First-principles data

Task: estimate the r²SCAN result for Sc3ZrIr4 [R-3m, no. 166].
Answer: bulk resistivity times mean free path along the axis where the product is largest 13.8 ×10⁻¹⁶ Ω m² and transport spin polarization 76 %

Task: estimate the r²SCAN result for BaMg6In2 [P4/mmm, no. 123].
Answer: bulk resistivity times mean free path along the axis where the product is largest 18.0 ×10⁻¹⁶ Ω m²

Task: estimate the r²SCAN result for Y2ZrPd3Al3 [Amm2, no. 38].
Answer: bulk resistivity times mean free path along the axis where the product is largest 33.0 ×10⁻¹⁶ Ω m²

Task: estimate the r²SCAN result for Sc6P5Se [C2/m, no. 12].
Answer: bulk resistivity times mean free path along the axis where the product is largest 30.7 ×10⁻¹⁶ Ω m²